Relaxed structures from a DFT study of Mg on Ga's site at the Ga core of the Frank partial of vacancy type in GaAs (F-43m)

They can include metastable forms and reference structures, such as a clean host or a free molecule. Learned potentials proposed many of the starting structures, and made any amorphous part.

The defect in the dipole's cell (As308Ga307Mg, charge +1), relaxed in r2SCAN:
616
Lattice="21.3215 -21.2769 -1.8854 20.0624 21.2769 1.9412 0 0 16.0337" pbc="T T T"
As 23.962 -11.882 0.049
Ga 26.278 -11.053 0.025
As 26.273 -8.597 0.029
Ga 28.518 -7.634 -0.002
As 33.076 -7.45 0.038
Ga 7.864 -6.636 0.043
Ga 35.292 -6.231 0.032
As 28.452 -5.227 0.001
Ga 23.998 -4.547 0.038
As 7.915 -4.168 0.032
Ga 30.518 -3.959 0.046
As 35.303 -3.747 0.031
Ga 10.277 -3.613 -0.031
Ga 3.35 -2.957 0.031
Ga 37.624 -2.87 0.029
As 24.113 -2.114 0.038
Ga 26.379 -1.223 0.017
As 3.497 -0.472 0.042
As 37.7 -0.358 0.049
As 19.104 -18.344 0.091
Ga 21.488 -17.585 0.094
As 21.581 -15.12 0.073
Ga 23.936 -14.345 0.059
Ga 16.95 -14.094 0.078
As 17 -11.629 0.071
Ga 19.346 -10.948 0.066
Ga 12.431 -10.397 0.078
As 19.373 -8.497 0.064
As 12.443 -7.942 0.091
Ga 21.696 -7.757 0.052
Ga 14.814 -7.387 0.061
As 21.698 -5.311 0.054
As 14.845 -4.955 0.063
Ga 17.192 -4.324 0.07
As 17.25 -1.906 0.093
Ga 29.565 -1.716 0.054
Ga 19.567 -1.17 0.07
Ga 12.704 -0.592 0.097
Ga 14.957 2.124 0.22
As 12.604 1.74 0.873
Ga 9.472 7.566 1.786
As 7.359 6.18 1.938
As 14.093 7.663 1.924
As 9.534 10.023 1.874
Ga 11.684 11.337 1.91
Ga 27.454 -14.299 2.034
As 27.464 -11.8 2.039
Ga 29.674 -10.643 2.012
As 29.726 -8.189 2.028
Ga 25.139 -7.78 2.038
Ga 31.84 -6.83 2.04
As 25.128 -5.328 2.041
Ga 27.384 -4.407 2.021
As 31.819 -4.364 2.034
As 4.505 -3.834 2.032
Ga 6.892 -3.165 2.034
Mg 33.979 -2.828 2.048
As 27.726 -1.976 2.027
Ga 23.007 -1.248 2.046
As 7.173 -0.652 2.023
As 34.071 -0.159 2.039
Ga 4.811 0.316 2.021
Ga 31.912 1.068 2.028
As 22.999 1.179 2.043
Ga 25.308 1.951 2.027
As 4.969 2.817 2.01
As 32.151 3.535 2.02
Ga 7.374 3.604 2.018
Ga 34.55 4.046 2.024
As 25.311 4.36 2.02
As 18.541 4.525 2.045
Ga 27.66 4.922 2.016
Ga 20.83 5.306 2.025
As 34.654 6.533 2.013
As 27.729 7.359 2.002
As 20.848 7.744 1.992
Ga 30.107 7.871 2.006
Ga 23.163 8.483 1.994
Ga 16.341 8.591 1.963
As 30.123 10.329 1.999
As 23.188 10.925 1.981
As 16.307 11.029 1.951
Ga 25.528 11.606 1.987
Ga 18.613 11.874 1.963
As 25.562 14.053 1.977
As 18.634 14.327 1.956
Ga 20.974 15.108 1.965
As 21.043 17.566 1.959
As 22.679 -18.41 2.102
Ga 17.948 -17.476 2.095
As 25.115 -15.153 2.067
As 18.068 -15 2.081
Ga 20.426 -14.276 2.078
As 20.476 -11.813 2.069
As 13.545 -11.327 2.072
Ga 22.811 -11.051 2.056
Ga 15.9 -10.713 2.075
As 22.831 -8.593 2.054
As 15.919 -8.262 2.076
As 8.958 -7.561 2.055
Ga 18.268 -7.621 2.07
Ga 11.308 -6.957 2.065
As 18.29 -5.184 2.075
As 11.324 -4.473 2.071
Ga 20.605 -4.453 2.061
Ga 13.734 -4.111 2.069
As 20.697 -2.018 2.064
As 13.71 -1.717 2.077
Ga 16.087 -1.069 2.085
Ga 38.944 0.446 2.051
As 16.261 1.323 2.097
Ga 18.529 2.097 2.063
Ga 13.993 5.268 2.128
As 11.571 4.746 2.537
As 12.748 1.501 3.389
As 10.851 6.882 3.663
Ga 12.895 8.285 3.906
As 12.894 10.721 3.923
As 15.14 14.261 3.943
As 17.49 17.609 3.947
As 19.966 20.875 3.948
Ga 26.266 -11.053 4.045
As 26.264 -8.594 4.048
As 12.445 -7.931 4.046
Ga 28.493 -7.601 4.03
As 33.081 -7.462 4.034
Ga 24.001 -4.55 4.05
Ga 30.516 -3.957 4.021
Ga 3.35 -2.96 4.027
Ga 29.564 -1.716 4
Ga 26.381 -1.228 4.046
As 3.502 -0.476 4
Ga 1.16 0.393 3.994
As 30.561 0.487 4.024
Ga 35.365 0.573 4.022
As 26.416 1.152 4.04
Ga 21.869 2.019 4.048
Ga 15.042 2.12 4.031
As 8.555 2.613 4.046
As 35.631 3.089 4.043
Ga 3.746 3.646 3.995
As 28.745 4.11 4.041
As 21.92 4.453 4.035
Ga 31.129 4.501 4.045
Ga 24.228 5.193 4.038
Ga 17.436 5.352 4.047
As 31.211 6.955 4.021
Ga 33.58 7.489 4.021
As 24.276 7.623 3.999
As 17.441 7.782 3.987
Ga 26.617 8.276 3.985
Ga 19.738 8.592 3.997
As 26.643 10.711 3.985
As 19.748 11.038 3.975
Ga 29.017 11.256 4
Ga 15.134 11.792 3.952
Ga 22.075 11.801 3.982
As 22.118 14.256 3.972
Ga 24.471 14.971 3.982
Ga 17.458 15.142 3.956
Ga 19.858 18.397 3.956
As 19.109 -18.344 4.101
Ga 21.493 -17.588 4.107
As 21.579 -15.123 4.085
Ga 23.933 -14.349 4.075
Ga 16.946 -14.105 4.084
As 23.954 -11.885 4.064
As 16.998 -11.638 4.077
Ga 19.345 -10.952 4.074
Ga 12.437 -10.386 4.062
As 19.374 -8.501 4.072
Ga 21.697 -7.761 4.061
Ga 14.813 -7.367 4.086
Ga 7.856 -6.632 4.059
Ga 35.294 -6.234 4.075
As 21.701 -5.314 4.063
As 28.439 -5.204 4.051
As 14.836 -4.93 4.096
Ga 17.188 -4.321 4.08
As 7.9 -4.16 4.063
As 35.305 -3.749 4.069
Ga 37.624 -2.869 4.087
As 24.114 -2.117 4.053
As 17.251 -1.902 4.071
Ga 19.568 -1.164 4.058
Ga 12.71 -0.784 4.136
As 37.699 -0.357 4.052
Ga 8.246 0.112 4.147
As 19.569 1.266 4.093
As 15.172 4.514 4.089
Ga 10.267 -3.638 4.177
Ga 11.027 3.092 4.252
As 10.354 -1.221 4.816
Ga 28.639 1.813 4.796
Ga 9.556 7.323 5.786
As 9.599 9.871 5.829
As 7.347 6.143 5.9
As 13.995 7.534 5.94
Ga 11.684 11.316 5.926
Ga 27.491 -14.317 6.047
As 27.485 -11.81 6.035
Ga 29.713 -10.676 5.952
As 29.766 -8.198 6.001
Ga 31.885 -6.794 6.028
As 31.883 -4.264 6.028
As 4.469 -3.849 6.04
Ga 34.124 -2.973 6.046
As 27.748 -1.966 6.044
As 34.149 -0.336 6.035
Ga 4.664 0.337 6.03
Ga 38.955 0.449 6.048
Ga 31.958 0.862 6.033
As 22.954 1.167 6.049
Ga 25.235 1.912 6.033
As 4.952 2.819 5.999
As 32.16 3.413 6.026
Ga 7.374 3.597 6.018
Ga 34.532 4.037 6.041
As 25.348 4.342 6.025
Ga 27.68 5.055 6.021
Ga 20.814 5.295 6.04
As 34.648 6.523 6.03
As 27.715 7.456 6.01
As 20.86 7.736 5.997
Ga 30.11 7.892 6.019
Ga 16.254 8.525 5.98
Ga 23.172 8.484 6
As 30.13 10.345 6.009
As 23.189 10.924 5.988
As 16.283 10.984 5.96
Ga 25.534 11.587 5.994
Ga 18.592 11.851 5.974
As 25.561 14.04 5.989
As 18.625 14.311 5.961
Ga 20.966 15.1 5.972
As 21.042 17.561 5.96
As 22.692 -18.408 6.115
Ga 17.938 -17.492 6.101
As 25.135 -15.152 6.076
As 18.058 -15.011 6.091
Ga 20.418 -14.281 6.087
As 20.471 -11.817 6.079
As 13.533 -11.309 6.08
Ga 22.805 -11.051 6.068
Ga 15.897 -10.729 6.081
As 22.827 -8.592 6.067
As 15.919 -8.283 6.078
Ga 25.134 -7.774 6.053
As 8.971 -7.568 6.061
Ga 18.265 -7.628 6.078
Ga 11.357 -7.087 6.078
As 25.122 -5.323 6.062
As 18.284 -5.192 6.081
As 11.409 -4.66 6.084
Ga 20.599 -4.461 6.067
Ga 27.372 -4.39 6.057
Ga 13.744 -4.006 6.102
Ga 6.834 -3.165 6.064
As 20.667 -2.027 6.07
As 13.859 -1.563 6.144
Ga 22.982 -1.259 6.054
Ga 16.209 -1.027 6.09
As 6.925 -0.636 6.084
As 16.06 1.376 6.137
Ga 18.393 2.112 6.08
As 18.513 4.537 6.07
Ga 13.895 5.083 6.075
As 12.109 3.438 6.385
As 10.384 -1.185 7.344
Ga 28.63 1.821 7.269
As 10.704 6.861 7.843
Ga 12.825 8.203 7.938
As 12.876 10.668 7.935
Ga 26.283 -11.049 8.043
As 26.283 -8.591 8.049
Ga 28.53 -7.627 8.019
As 33.069 -7.448 8.045
As 28.498 -5.217 8.036
As 7.916 -4.167 8.048
Ga 30.555 -3.909 8.037
Ga 10.278 -3.613 7.985
Ga 3.358 -2.956 8.049
Ga 29.546 -1.705 8.048
Ga 26.374 -1.225 8.036
Ga 8.333 0.207 7.964
Ga 1.159 0.396 8.033
As 30.55 0.488 8.034
As 26.412 1.155 8.03
As 8.586 2.821 8.046
As 35.62 3.047 8.039
Ga 3.768 3.648 8.005
As 28.744 4.119 8.009
As 21.928 4.451 8.039
Ga 31.134 4.477 8.015
Ga 24.232 5.192 8.012
As 31.212 6.94 8.018
Ga 33.573 7.501 8.027
As 24.273 7.622 8.01
As 17.45 7.781 7.981
Ga 26.614 8.272 8.029
Ga 19.745 8.588 7.991
As 26.639 10.707 8.01
As 19.75 11.033 7.979
Ga 29.011 11.253 8.011
Ga 15.119 11.755 7.963
Ga 22.075 11.796 7.988
As 15.148 14.229 7.957
As 22.111 14.248 7.979
Ga 24.459 14.96 7.986
Ga 17.465 15.13 7.966
As 17.524 17.6 7.963
Ga 19.887 18.4 7.971
As 19.994 20.879 7.956
As 19.107 -18.344 8.108
Ga 21.492 -17.583 8.11
As 21.581 -15.12 8.09
Ga 23.937 -14.343 8.076
Ga 16.946 -14.104 8.095
As 23.965 -11.88 8.067
As 16.997 -11.637 8.088
Ga 19.343 -10.953 8.083
Ga 12.429 -10.397 8.095
As 19.371 -8.501 8.082
As 12.442 -7.942 8.107
Ga 21.693 -7.76 8.071
Ga 14.813 -7.388 8.077
Ga 7.864 -6.635 8.06
Ga 35.283 -6.26 8.067
As 21.694 -5.313 8.075
As 14.843 -4.955 8.079
Ga 23.992 -4.548 8.064
Ga 17.189 -4.324 8.086
As 35.283 -3.736 8.082
Ga 37.646 -2.853 8.07
As 24.108 -2.114 8.057
As 17.249 -1.906 8.109
Ga 19.566 -1.17 8.086
Ga 12.704 -0.592 8.113
As 3.498 -0.471 8.059
As 37.714 -0.355 8.063
Ga 35.364 0.513 8.052
As 19.574 1.26 8.053
Ga 21.871 2.017 8.053
As 15.114 4.528 8.118
Ga 17.392 5.353 8.078
Ga 14.958 2.124 8.236
Ga 10.726 4.355 8.161
As 12.604 1.74 8.889
Ga 9.471 7.566 9.803
As 14.094 7.661 9.941
As 9.531 10.025 9.889
Ga 11.682 11.333 9.928
Ga 29.683 -10.63 10.029
As 29.754 -8.167 10.045
Ga 27.398 -4.399 10.039
As 4.512 -3.835 10.049
As 27.732 -1.969 10.044
As 7.174 -0.651 10.04
Ga 4.812 0.317 10.037
Ga 31.89 0.985 10.045
Ga 25.305 1.952 10.044
As 4.97 2.818 10.027
As 32.161 3.473 10.037
Ga 7.375 3.605 10.034
Ga 34.547 4.029 10.041
As 25.309 4.36 10.036
Ga 27.656 4.924 10.033
Ga 20.83 5.305 10.041
As 7.359 6.181 9.954
As 34.65 6.519 10.03
As 27.727 7.36 10.019
As 20.849 7.743 10.008
Ga 30.107 7.864 10.023
Ga 23.163 8.482 10.01
Ga 16.344 8.583 9.982
As 30.122 10.324 10.015
As 23.189 10.924 9.997
As 16.314 11.019 9.97
Ga 25.528 11.606 10.003
Ga 18.618 11.868 9.982
As 25.563 14.053 9.993
As 18.641 14.321 9.972
Ga 20.98 15.105 9.983
As 21.054 17.564 9.978
As 22.681 -18.408 10.119
Ga 17.94 -17.493 10.112
As 25.117 -15.15 10.084
As 18.062 -15.012 10.098
Ga 20.422 -14.281 10.095
Ga 27.457 -14.295 10.05
As 20.475 -11.817 10.086
As 27.471 -11.792 10.055
As 13.543 -11.33 10.087
Ga 22.81 -11.052 10.073
Ga 15.898 -10.716 10.091
As 22.833 -8.593 10.071
As 15.917 -8.264 10.092
Ga 25.141 -7.777 10.054
As 8.957 -7.561 10.071
Ga 18.265 -7.623 10.086
Ga 11.307 -6.956 10.082
Ga 31.886 -6.795 10.057
As 25.139 -5.325 10.058
As 18.284 -5.185 10.091
As 11.323 -4.473 10.088
Ga 20.598 -4.453 10.078
As 31.879 -4.267 10.053
Ga 13.733 -4.111 10.085
Ga 6.897 -3.164 10.051
Ga 34.064 -2.93 10.063
As 20.693 -2.018 10.081
As 13.709 -1.717 10.094
Ga 23.002 -1.246 10.063
Ga 16.087 -1.069 10.101
As 34.078 -0.305 10.057
Ga 38.951 0.452 10.068
As 22.996 1.18 10.059
As 16.261 1.322 10.113
Ga 18.529 2.096 10.079
As 18.541 4.524 10.06
Ga 13.993 5.266 10.145
As 11.571 4.745 10.554
As 12.748 1.5 11.405
As 10.851 6.882 11.679
Ga 12.896 8.282 11.923
As 12.893 10.719 11.939
Ga 28.506 -7.594 12.042
As 28.485 -5.194 12.05
As 35.283 -3.737 12.049
Ga 3.359 -2.96 12.043
Ga 29.544 -1.703 12.041
As 3.503 -0.476 12.017
Ga 1.161 0.395 12.014
Ga 15.042 2.118 12.048
As 35.62 3.05 12.049
Ga 3.748 3.649 12.012
As 31.212 6.938 12.032
Ga 33.576 7.487 12.034
As 24.275 7.623 12.016
As 17.445 7.775 12.004
Ga 26.616 8.276 12.002
Ga 19.74 8.588 12.014
As 26.643 10.711 12.001
As 19.753 11.033 11.992
Ga 29.016 11.256 12.014
Ga 15.138 11.774 11.969
Ga 22.079 11.798 11.999
As 15.151 14.247 11.96
As 22.124 14.253 11.989
Ga 24.475 14.97 11.999
Ga 17.471 15.131 11.973
As 17.508 17.599 11.964
Ga 19.876 18.399 11.974
As 19.97 20.876 11.965
As 19.11 -18.344 12.12
Ga 21.494 -17.587 12.124
As 21.58 -15.122 12.103
Ga 23.935 -14.347 12.091
Ga 16.946 -14.105 12.099
As 23.957 -11.882 12.08
As 16.998 -11.638 12.092
Ga 19.345 -10.952 12.09
Ga 26.27 -11.048 12.06
Ga 12.437 -10.386 12.077
As 26.274 -8.588 12.061
As 19.373 -8.501 12.088
As 12.445 -7.931 12.062
Ga 21.695 -7.76 12.075
As 33.074 -7.461 12.061
Ga 14.812 -7.367 12.102
Ga 7.857 -6.632 12.076
Ga 35.285 -6.261 12.075
As 21.697 -5.314 12.076
As 14.834 -4.93 12.113
Ga 23.996 -4.55 12.058
Ga 17.186 -4.32 12.097
As 7.901 -4.161 12.081
Ga 30.554 -3.907 12.066
Ga 37.645 -2.852 12.079
As 24.109 -2.116 12.068
As 17.25 -1.902 12.088
Ga 19.566 -1.163 12.075
Ga 26.375 -1.23 12.061
As 37.713 -0.353 12.072
As 30.552 0.487 12.057
Ga 35.364 0.515 12.063
As 26.411 1.15 12.056
As 19.568 1.266 12.11
Ga 21.868 2.02 12.066
As 8.555 2.613 12.063
As 28.744 4.113 12.056
As 15.173 4.512 12.106
As 21.919 4.453 12.053
Ga 31.134 4.476 12.055
Ga 24.227 5.193 12.055
Ga 17.438 5.346 12.064
Ga 10.268 -3.638 12.195
Ga 12.71 -0.785 12.153
Ga 8.247 0.112 12.165
Ga 11.027 3.092 12.268
As 10.354 -1.221 12.833
Ga 28.629 1.82 12.813
Ga 9.556 7.322 13.802
As 9.597 9.872 13.847
As 7.347 6.144 13.917
Ga 11.682 11.31 13.942
Ga 29.712 -10.677 13.973
As 29.767 -8.199 14.018
Ga 27.372 -4.39 14.043
Ga 4.664 0.337 14.047
As 4.952 2.819 14.017
As 32.16 3.414 14.049
Ga 7.373 3.597 14.034
Ga 34.532 4.037 14.046
As 25.348 4.341 14.042
Ga 27.68 5.056 14.038
As 34.648 6.523 14.04
As 13.996 7.531 13.956
As 27.714 7.456 14.026
As 20.861 7.735 14.016
Ga 30.109 7.892 14.026
Ga 16.257 8.516 13.996
Ga 23.173 8.483 14.018
As 30.13 10.345 14.021
As 23.191 10.923 14.006
As 16.289 10.974 13.975
Ga 25.535 11.587 14.012
Ga 18.596 11.846 13.99
As 25.563 14.039 14.007
As 18.631 14.306 13.979
Ga 20.972 15.097 13.987
As 21.053 17.559 13.975
As 22.691 -18.408 14.132
Ga 17.946 -17.475 14.118
As 25.135 -15.152 14.092
As 18.065 -14.998 14.108
Ga 20.422 -14.275 14.104
Ga 27.491 -14.317 14.064
As 20.474 -11.812 14.095
As 27.485 -11.811 14.052
As 13.535 -11.306 14.094
Ga 22.807 -11.048 14.083
Ga 15.898 -10.726 14.096
As 22.829 -8.59 14.08
As 15.92 -8.281 14.094
Ga 25.135 -7.773 14.064
As 8.971 -7.569 14.078
Ga 18.266 -7.626 14.093
Ga 11.357 -7.087 14.095
Ga 31.884 -6.794 14.065
As 25.122 -5.322 14.062
As 18.285 -5.191 14.097
As 11.409 -4.66 14.102
Ga 20.6 -4.459 14.083
As 31.883 -4.265 14.073
Ga 13.744 -4.006 14.12
As 4.469 -3.849 14.059
Ga 6.834 -3.166 14.082
Ga 34.124 -2.972 14.078
As 20.667 -2.026 14.087
As 27.748 -1.967 14.057
Ga 22.982 -1.258 14.071
Ga 16.209 -1.027 14.108
As 6.925 -0.636 14.101
As 34.148 -0.336 14.078
Ga 38.955 0.449 14.087
Ga 31.958 0.863 14.061
As 22.954 1.168 14.067
Ga 25.234 1.911 14.051
Ga 18.393 2.111 14.099
As 18.513 4.536 14.089
Ga 13.895 5.08 14.092
Ga 20.814 5.294 14.059
As 13.859 -1.563 14.161
As 16.06 1.375 14.155
As 12.109 3.436 14.401
Ga 28.638 1.815 15.286
As 10.384 -1.185 15.361
As 10.704 6.86 15.859
As 12.876 10.667 15.949
Ga 8.333 0.207 15.981
As 26.417 1.157 16.046
As 35.631 3.086 16.045
Ga 3.766 3.648 16.022
As 28.744 4.116 16.024
Ga 31.129 4.502 16.025
Ga 24.234 5.191 16.03
As 31.21 6.957 16.028
Ga 33.575 7.504 16.041
As 24.274 7.621 16.028
As 17.45 7.781 16
Ga 12.825 8.202 15.953
Ga 26.615 8.272 16.047
Ga 19.745 8.588 16.009
As 26.64 10.706 16.028
As 19.75 11.033 15.998
Ga 29.012 11.253 16.026
Ga 15.119 11.756 15.967
Ga 22.075 11.796 16.006
As 15.147 14.229 15.962
As 22.111 14.248 15.997
Ga 24.459 14.96 16.004
Ga 17.464 15.13 15.977
As 17.524 17.6 15.964
Ga 19.887 18.401 15.974
As 19.994 20.879 15.973
Ga 1.158 0.395 16.053
As 30.558 0.489 16.067
Ga 35.366 0.571 16.091
As 19.574 1.26 16.072
Ga 21.872 2.017 16.072
As 8.585 2.82 16.062
As 15.114 4.528 16.135
As 21.929 4.45 16.057
Ga 17.392 5.353 16.097
Ga 10.727 4.353 16.178
